[RPBE on r2SCAN+rVV10 geometries] single Sb atom on freestanding monolayer 1H-MoSe2 with an O_Se substitutional defect in the upper face (remark: not checked against measurements; assumes that the spin changes freely): barrier to pass through the sheet from where it lands (from above) = 4.59 eV, barrier to pass through the sheet from where it lands (from below) = 4.62 eV
[RPBE on r2SCAN+rVV10 geometries] one Cs atom on free-standing graphene with a trivacancy (remark: not checked against measurements): barrier to pass through the sheet from where it lands = 6.31 eV
[r2SCAN+rVV10] Bi adatom on free-standing graphene with a 21.8° tilt grain boundary of pentagon-heptagon pairs (remark: not checked against measurements; assumes that the spin changes freely): barrier to pass through the sheet from where it lands = 10.43 eV
[r2SCAN+rVV10 on rev-vdW-DF2 geometries] one Al atom on free-standing monolayer 1H-TaS2 with one Ta vacancy (remark: not checked against measurements; leaving the opening costs more; noisy, as this method makes the sheet falsely magnetic; this method shows no barrier at that structure): barrier to pass through the sheet from where it lands = -0.03 eV
[HSE06-D3(BJ) on r2SCAN+rVV10 geometries] one Br atom on free-standing graphene with a six-atom hole (one ring) whose 6 rim atoms are replaced by N (remark: r2SCAN+rVV10 missed the one such barrier measured; may not be converged; the atom probably desorbs more easily than it passes; partly strain, at r2SCAN+rVV10's lattice constant): barrier to pass through the sheet from where it lands = 0.96 eV
[RPBE on r2SCAN+rVV10 geometries] one Cu atom on free-standing pristine monolayer 1T-PtS2 (remark: not checked against measurements): barrier to pass through the sheet from where it lands = 2.39 eV
[RPBE on r2SCAN+rVV10 geometries] single Au adatom on a free-standing pristine 1T-HfSe2 monolayer (remark: not checked against measurements): barrier to pass through the sheet from where it lands = 1.65 eV, barrier to pass through the sheet from its deepest site = 1.67 eV
[HSE06+rVV10 on r2SCAN+rVV10 geometries] one Bi atom on free-standing monolayer h-BN with a single N vacancy (remark: not checked against measurements): barrier to pass through the sheet from where it lands (from above) = 7.72 eV, barrier to pass through the sheet from where it lands (from below) = 7.72 eV
[rev-vdW-DF2 on r2SCAN+rVV10 geometries] one W atom on suspended single-layer 1T-SnS2 with a closest-spaced pair of V_S, one per face (remark: not checked against measurements; a trap on the path costs more to leave): barrier to pass through the sheet from where it lands = 1.17 eV
[RPBE on r2SCAN+rVV10 geometries] Li adatom (single atom) on defect-free freestanding graphene (remark: not checked against measurements): barrier to pass through the sheet from where it lands = 7.66 eV
[HSE06+rVV10 on r2SCAN+rVV10 geometries] one Zr atom on free-standing graphene bearing a double vacancy with 4 rim substitutions alternating between N and O (remark: not checked against measurements; a trap on the path costs more to leave; assumes that the spin changes freely; leaving the opening costs more): barrier to pass through the sheet from where it lands = 2.71 eV
[HSE06+rVV10 on r2SCAN+rVV10 geometries] isolated W atom on defective free-standing ML 1H-MoTe2 (one V_Te, upper Te sublayer) (remark: not checked against measurements; from below, a trap on the path costs more to leave; assumes that the spin changes freely): barrier to pass through the sheet from where it lands (from above) = 4.33 eV
[rev-vdW-DF2 on r2SCAN+rVV10 geometries] one Ti atom on free-standing monolayer h-BN with a divacancy (remark: not checked against measurements; leaving the opening costs more): barrier to pass through the sheet from where it lands = 0.64 eV
[rev-vdW-DF2 on r2SCAN+rVV10 geometries] one K atom on free-standing graphene with a six-atom hole (one ring) (remark: not checked against measurements; leaving the opening costs more): barrier to pass through the sheet from where it lands = 0.13 eV
[rev-vdW-DF2 on r2SCAN+rVV10 geometries] single-atom Ag on a suspended graphene sheet with a 4O-substituted divacancy rim (remark: not checked against measurements): barrier to pass through the sheet from where it lands = 2.02 eV
[RPBE on r2SCAN+rVV10 geometries] one Mo atom on free-standing monolayer 1H-MoS2 with a 21.8° tilt boundary of pentagons and heptagons, with Mo-Mo bonds (remark: not checked against measurements; leaving the opening costs more): barrier to pass through the sheet from where it lands = 0.67 eV